Simulation summary

tetragonal NbPd6Au2 (space group #136) by r2SCAN meta-GGA → g(E_F) 0.44 per eV per atom
rhombohedral UAmO4 (space group #166) by r2SCAN+U → formation enthalpy -3.57 eV atom⁻¹
tetragonal MgPd6Au (space group #123) by r2SCAN meta-GGA (remark: metallic, and in good metals electrons carry most of the heat) → Pugh's ratio B/G 3.49, P-wave velocity V_P 4.38 km/s, v_t 1.99 km/s, average elastic wave velocity v_m 2.25 km/s, Debye temp. 269 K, minimum lattice thermal conductivity κ_min 0.75 W m-1 K-1
orthorhombic Si2N3H (silicon nitride imide) (space group #36) by r2SCAN meta-GGA → theoretical smallest direct gap 5.83 eV
monoclinic La2Ta2O7F2 (space group #12) by r2SCAN + SOC → spin-splitting energy ΔE (VB) 0.00 meV, linear spin-splitting coefficient for holes 0.00 eV Å, SOC-induced conduction-band spin splitting 0.00 meV, spin-splitting strength α in the conduction band 0.00 eV Å
tetragonal MgHf4N5 (space group #87) by r2SCAN meta-GGA → Hf-5d N(E_F) per eV per Hf atom 0.36, N-2p N(E_F) per eV per N atom 0.071
monoclinic Ag2CuRhF6 (space group #14) by r2SCAN meta-GGA → elastic stiffness C46 -0.1 GPa
RaSrI4 (space group R-3m) by r2SCAN+rVV10 → formation enthalpy -1.95 eV atom⁻¹
SrFeGaP (space group P4/nmm) by r2SCAN meta-GGA → P 3p electron count per atom (filled states) 4.3, phosphorus 3p band centre (filled states only, Fermi level at zero) -4.01 eV
tetragonal Ca2Pt3InAl4 (space group #115) by r2SCAN meta-GGA → Al 3p electron count per atom (filled states) 2.3, aluminum 3p band centre (filled states only, Fermi level at zero) -3.32 eV
monoclinic Ca2Pt2Al3Sn (space group #8) by r2SCAN meta-GGA → average Bader volume of Ca 13.9 Å³, average Bader volume of Pt 35.1 Å³, average Bader volume of Al 12.9 Å³, average Bader volume of Sn 26.8 Å³
4H hexagonal perovskite barium rhodate by r2SCAN meta-GGA → incompressibility 123 GPa